Q: What does HSE06-D3(BJ)//r2SCAN+rVV10 give for the reaction MoO2Cl2 → MoO2Cl* + Cl* on native oxide of molybdenum, modeled as amorphous MoO₃ with 4.1 OH per nm² (1.46 nm² periodic slab model) (remark: r2SCAN+rVV10 missed its lab check on barriers; a lower path may exist; from a constrained structure, not a true saddle; one patch of a glass that a learned potential made)?
A: The Ea from the adsorbed state is 0.49 eV and the TS energy relative to separated reactants is -0.33 eV.